First-principles data

When a sheet of PtS2 (on the lattice of PtSe2) is calculated with DFT-PBEsol, the EA is 4.83 eV.
We ran DFT-HSE06 on a free-standing 2D crystal of AsSbSeTe₂ and found that its EA is 3.98 eV.
When a free-standing 2D crystal of SnPtSe₄ (both in-plane lattice constants changed by -1.5%) is calculated with DFT-PBE, the EA is 4.62 eV.
We ran DFT-PBE on a free-standing 2D crystal of BiCl₃ (both in-plane lattice constants changed by +2.4%) and found that its EA is 4.13 eV.
We ran DFT-HSE06 on a free-standing 2D crystal of Ge₂SbAlS₅ (remark: doubtful) and found that its EA is 4.04 eV.
We ran DFT (LDA) on a sheet of Sn2SiGeSe8 (+1.2% biaxial strain in its plane) and found that its EA is 5.75 eV.
We ran HSE03 on a sheet of PdTa2S5 (on the lattice of PdTa2Se5) and found that its EA is 5.29 eV.
When a free-standing 2D crystal of InSbS₃ is calculated with DFT-HSE06 (remark: doubtful), the EA is 5.06 eV.
We ran DFT-HSE06 on a sheet of SnO2 (-1% uniaxial strain in its plane, at right angles to a shortest lattice vector) and found that its EA is 5.14 eV.
We ran RPBE on a sheet of InSe and found that its EA is 4.56 eV.
When a free-standing 2D crystal of SnZnTe₂ is calculated with DFT-PBE (remark: doubtful), the EA is 3.96 eV.
When a sheet of SnGeBi4Te8 (+2.4% biaxial strain in its plane) is calculated with HSE06@PBE, the EA is 4.46 eV.
We ran DFT-PBE on a free-standing 2D crystal of GaSe (uniaxial strain of -1.5% in the sheet plane, transverse to the shortest primitive vector) and found that its EA is 3.89 eV.
When a sheet of BiSbS3 is calculated with DFT-PBEsol (remark: doubtful), the EA is 5.26 eV.
We ran DFT-PBE on a sheet of SbAsN2 (+2.25% biaxial strain in its plane) and found that its EA is 3.13 eV.
When a free-standing 2D crystal of BSb is calculated with DFT-PBE, the EA is 4.19 eV.
When a free-standing 2D crystal of TiS₂ (in the SnS₂ lattice) is calculated with DFT-PBE, the EA is 5.76 eV.
We ran DFT-PBEsol on a free-standing 2D crystal of ordered Ge₀.₅Sn₀.₅SSe and found that its EA is 5.62 eV.
When a free-standing 2D crystal of ordered Bi₂Te₁.₅Se₁.₅ is calculated with PBEsol+D3, the EA is 4.96 eV.
When a sheet of SnZnSe2 is calculated with DFT-PBE (remark: doubtful), the EA is 4.13 eV.
When a free-standing 2D crystal of Ga₃P₂N is calculated with DFT-r2SCAN, the EA is 3.58 eV.
When a free-standing 2D crystal of ZrPtS₄ (ΔL/L_0 = +2% along the in-plane direction orthogonal to a shortest lattice vector, other dimensions clamped) is calculated with DFT-PBE, the EA is 5.31 eV.
When a free-standing 2D crystal of ZnTe is calculated with DFT-PBEsol, the EA is 4.20 eV.
We ran DFT-PBE on a sheet of ScFeCl6 (+1% biaxial strain in its plane) and found that its EA is 6.50 eV.